Computed values

| crystal | case | method | remark | basal-plane high-frequency permittivity ε_∞,11, 3 ∥ c | ion-clamped dielectric constant parallel to c |
|---|---|---|---|---|---|
| wurtzite-structure AlN with an overall cation-site La fraction of 25% and the dopants filling adjacent cation layers along c in turn | stress-free, Al36La12N48 cell | DFT (r2SCAN) | the same calculation in r2SCAN+rVV10 missed its lab check; the cell is held, and may deform if free | 6.71 | 5.59 |
| cation-deficient wurtzite AlN with 2.08% of cation sites vacant to compensate Zr on 6.25% of cation sites | (0001) film at -1% biaxial strain, one quasi-random Al44Zr3N48 cell | DFT (r2SCAN) | the same calculation in r2SCAN+rVV10 missed its lab check | 4.41 | 4.64 |
| wurtzite Al0.67Sc0.33N with 2.08% Mg on the cation sublattice and 2.08% O on the anion sublattice | stress-free, one quasi-random Al31Sc16MgN47O cell | DFT (PBEsol) | the same calculation in r2SCAN+rVV10 missed its lab check | 5.37 | 5.68 |
| wurtzite GaN with Y on 33.3% of the cation sites | stress-free, one quasi-random Ga32Y16N48 cell | DFT (r2SCAN) | the same calculation in r2SCAN+rVV10 missed its lab check | 5.99 | 6.03 |
| wurtzite GaN with Mg on 8.33% of the cation sites and Ge on 8.33% of the cation sites | stress-free, one quasi-random Ga40Mg4Ge4N48 cell | DFT (r2SCAN) | the same calculation in r2SCAN+rVV10 missed its lab check | 5.35 | 5.51 |
| wurtzite-structure GaN with an overall cation-site Sc fraction of 16.7% and the dopants filling adjacent cation layers along c in turn | stress-free, Ga40Sc8N48 cell | hybrid DFT (HSE06) | the same calculation in r2SCAN+rVV10 missed its lab check | 5.29 | 5.33 |
| wurtzite GaN containing 25 at.% scandium relative to total cations | (0001) film at -3% biaxial strain, one quasi-random Ga36Sc12N48 cell | DFT-LDA | the same calculation in r2SCAN+rVV10 missed its lab check | 5.95 | 6.23 |
| Zn/Si co-substituted wurtzite AlN with cation-site fractions of 16.7% Zn and 16.7% Si | stress-free, one quasi-random Al32Zn8Si8N48 cell | DFT (r2SCAN) | the same calculation in r2SCAN+rVV10 missed its lab check | 4.45 | 4.64 |
| wurtzite-structure AlN with an overall cation-site La fraction of 16.7% and the dopants filling adjacent cation layers along c in turn | stress-free, Al40La8N48 cell | DFT (r2SCAN) | the same calculation in r2SCAN+rVV10 missed its lab check | 5.51 | 5.14 |
| wurtzite GaN with Y on 33.3% of the cation sites | (0001) film at +3% biaxial strain, one quasi-random Ga32Y16N48 cell | DFT (r2SCAN) | the same calculation in r2SCAN+rVV10 missed its lab check | 6.16 | 6.11 |
| wurtzite Zn0.67Mg0.33O with In on 8.33% of the cation sites and compensating vacancies on 4.17% of the cation sites | stress-free, one quasi-random Zn26Mg16In4O48 cell | hybrid DFT (HSE06) | the same calculation in r2SCAN+rVV10 missed its lab check | 3.34 | 3.41 |
| wurtzite AlN with Zn on 8.33% of the cation sites and Hf on 8.33% of the cation sites | (0001) film at +3% biaxial strain, one quasi-random Al40Zn4Hf4N48 cell | DFT (PBEsol) | the same calculation in r2SCAN+rVV10 missed its lab check | 5.10 | 5.42 |
| wurtzite AlN with Ca on 4.17% of the cation sites and O on 4.17% of the anion sites | stress-free, one quasi-random Al46Ca2N46O2 cell | r2SCAN+rVV10 | this method missed its lab check | 4.20 | 4.39 |
| wurtzite GaN with Gd on 50% of the cation sites | stress-free, one quasi-random Ga24Gd24N48 cell | DFT-LDA | the same calculation in r2SCAN+rVV10 missed its lab check | 6.97 | 7.08 |
| wurtzite AlN with In on 33.3% of the cation sites | (0001) film at +2% biaxial strain, one quasi-random Al32In16N48 cell | DFT (r2SCAN) | the same calculation in r2SCAN+rVV10 missed its lab check | 5.10 | 5.26 |
| wurtzite Al0.83Sc0.17N with O on 12.5% of the anion sites and compensating vacancies on 4.17% of the cation sites | stress-free, one quasi-random Al38Sc8N42O6 cell | hybrid DFT (HSE06) | the same calculation in r2SCAN+rVV10 missed its lab check | 4.21 | 4.41 |